| formula | symmetry | theory | result |
|---|---|---|---|
| monoclinic C₁₀H₂₁ClN₂O | P2₁ | r2SCAN+rVV10 | absolute value of eQV_zz/h at the chlorine nucleus 5.13 MHz; highest NQR transition frequency for Cl 2.57 MHz |
| hexagonal ScHf₂B₆ | P6/mmm | r²SCAN | absolute value of eQV_zz/h at the hafnium nucleus 838 MHz; highest NQR transition frequency for Hf 180 MHz; V_zz at the B nucleus 0.22 ×10²¹ V/m²; η_Q(B) 0.10; absolute value of eQV_zz/h at the boron nucleus 0.217 MHz; highest NQR transition frequency for B 0.109 MHz |
| NbW4Mo | C2/m | r²SCAN | absolute value of eQV_zz/h at the molybdenum nucleus 1.18 MHz; highest NQR transition frequency for Mo 0.348 MHz |
| orthorhombic BaHgGeS₄ | Ama2 | r2SCAN+rVV10 | absolute value of eQV_zz/h at the germanium nucleus 16.9 MHz; highest NQR transition frequency for Ge 2.75 MHz |
| tetragonal La₃GeN | P4/mbm | r2SCAN+rVV10 | absolute value of eQV_zz/h at the nitrogen nucleus 0.437 MHz; highest NQR transition frequency for N 0.328 MHz |
| SrMnIrGe2 | I-4m2 | r²SCAN | absolute value of eQV_zz/h at the manganese nucleus 9.38 MHz; highest NQR transition frequency for Mn 2.66 MHz; V_zz at the Ge nucleus 8.11 ×10²¹ V/m²; η_Q(Ge) 0.53; absolute value of eQV_zz/h at the germanium nucleus 38.4 MHz; highest NQR transition frequency for Ge 6.26 MHz |
| triclinic V₅Mo₂Cr₂ | P-1 | r²SCAN | absolute value of eQV_zz/h at the chromium nucleus 1.39 MHz; highest NQR transition frequency for Cr 0.747 MHz |
| RbNaTeBr6 | P312 | r2SCAN+rVV10 | absolute value of eQV_zz/h at the sodium nucleus 0.453 MHz; highest NQR transition frequency for Na 0.227 MHz; V_zz at the Te nucleus 0.27 ×10²¹ V/m²; η_Q(Te) 0.00; V_zz at the Br nucleus 38.9 ×10²¹ V/m²; η_Q(Br) 0.11 |
| tetragonal MnCo₂Al₃ | P4/mmm | r²SCAN | absolute value of eQV_zz/h at the cobalt nucleus 8.86 MHz; highest NQR transition frequency for Co 1.90 MHz |
| BaCuAgAs2 | I-4m2 | r²SCAN | absolute value of eQV_zz/h at the copper nucleus 0.977 MHz; highest NQR transition frequency for Cu 0.489 MHz; V_zz at the Ag nucleus 0.30 ×10²¹ V/m²; η_Q(Ag) 0.00; V_zz at the As nucleus 22.2 ×10²¹ V/m²; η_Q(As) 0.06 |
| orthorhombic La₂Mg₄NiRu | Amm2 | r²SCAN | absolute value of eQV_zz/h at the ruthenium nucleus 149 MHz; highest NQR transition frequency for Ru 44.3 MHz |
| tetragonal Zr₂Cu₂Zn | P4/mbm | r²SCAN | absolute value of eQV_zz/h at the copper nucleus 11.2 MHz; highest NQR transition frequency for Cu 6.26 MHz; V_zz at the Zn nucleus 4.70 ×10²¹ V/m²; η_Q(Zn) 0.00; absolute value of eQV_zz/h at the zinc nucleus 13.9 MHz; highest NQR transition frequency for Zn 4.16 MHz |
| orthorhombic Sc₅Mg₂Co₂ | Cmce | r²SCAN | absolute value of eQV_zz/h at the cobalt nucleus 38.8 MHz; highest NQR transition frequency for Co 8.30 MHz |
| monoclinic NH₄VBP₂O₈(OH) | P2₁/c | r2SCAN+U | absolute value of eQV_zz/h at the vanadium nucleus 10.4 MHz; highest NQR transition frequency for V 2.22 MHz; V_zz at the B nucleus -0.25 ×10²¹ V/m²; η_Q(B) 0.39; absolute value of eQV_zz/h at the boron nucleus 0.243 MHz; highest NQR transition frequency for B 0.124 MHz |
| cubic Nb₃AuZn | P2₁3 | r²SCAN | absolute value of eQV_zz/h at the zinc nucleus 5.49 MHz; highest NQR transition frequency for Zn 1.65 MHz |
| orthorhombic HfZrNb₁₄ | Cmmm | r²SCAN | absolute value of eQV_zz/h at the zirconium nucleus 5.35 MHz; highest NQR transition frequency for Zr 1.60 MHz |